amorphous InGaZnO$_{4}$ with a low mass density of 4.75 g cm⁻³, Ga atom (bonded to 4 O; 3.46 Å from the defect) at interstitial H (charge -1; as H on metal; nearest metals Zn at 1.7 Å, In at 1.8 Å, Zn at 2.9 Å, In at 3.2 Å and Ga at 3.3 Å)
functional: LAK on r2SCAN geometries
remark: such values missed their lab check; a learned potential made the glass; usually not the lowest form at this charge
quadrupole coupling C_Q of ⁷¹Ga: 18.3 MHz

a-Ga$_{2}$O$_{3}$, Ga atom (bonded to 4 O; to 5 O without the defect; 3.02 Å from the defect) at an O vacancy holding one H (charge +1; as H on metal; the missing O was bonded to 3 Ga; nearest metals Ga at 1.7 Å, Ga at 1.8 Å, Ga at 2.4 Å, Ga at 3.0 Å and Ga at 3.1 Å)
functional: HSE06 on r2SCAN geometries
remark: such values missed their lab check; a learned potential made the glass; includes a lasting rearrangement of the glass
quadrupole coupling C_Q of ⁷¹Ga: 23.1 MHz